Computed values

r²SCAN predicts that oxygen vacancy near the a-HfO$_2$/a-InGaZnO$_4$ interface (z = 4.4 Å into a-HfO$_2$ (z = 0 at interface 2), bonding neighbors: 3 Hf) (remark: one site in one model; shallow levels aren't counted; a lower structure may be missing) has a stable charge across the gap of amorphous InGaZnO4 of 2 e.

HSE06 gives O vacancy with 2 added H atoms near the amorphous SiO$_2$/amorphous InGaZnO$_4$ interface (at a depth of 3.3 Å in amorphous InGaZnO$_4$ from interface 1) (remark: one site in one model; shallow levels aren't counted; the passivant doesn't stay bonded at the defect; includes a wider rearrangement of the stack) a stable charge across the gap of amorphous InGaZnO4 of 4 e.

TASK predicts that zinc on the aluminum site near the interface of a-Al$_2$O$_3$ on a-InGaZnO$_4$ (z = 1.6 Å into a-Al$_2$O$_3$ (z = 0 at interface 1), bonding neighbors: 4 O) (remark: one site in one model; shallow levels aren't counted) has a stable charge across the gap of amorphous InGaZnO4 of -1 e.